Calculated properties

At the r2SCAN level, the (001) surface of NaBH4 [P42/nmc] (5.8 Å film) shows an electron affinity χ of 0.52 eV.
At the PBE+D3 level, the point defect P_{S} in Ga2In2SSe3 [#156] (1 in 4) (remark: doubtful) shows a net μ_spin per cell of 0.197 μB and a maximum atom-resolved spin moment of 0.030 μB.